Simulation summary

Task: estimate the harmonic transition-state theory on rev-vdW-DF2 result for the reaction ScBr3* + H* → ScBr2* + HBr* on Al/Sc-terminated Al3Sc(111) precovered with 10.3 H per nm² (1.16 nm² cell) (remark: this method missed its lab check on clean surfaces' barriers; the layer rearranges into a higher form than its reference, and a lower one may exist; the path's real top is probably higher; only an estimate, as no saddle converged; may be too fast, as any rise to the separated fragments isn't counted).
Answer: log10 of the forward rate coefficient in s⁻¹ per surface site at 200 °C, for unit coverages of the reactants -11.6, log10 of the forward rate coefficient in s⁻¹ per surface site at 300 °C, for unit coverages of the reactants -7.1 and log10 of the forward rate coefficient in s⁻¹ per surface site at 400 °C, for unit coverages of the reactants -4.0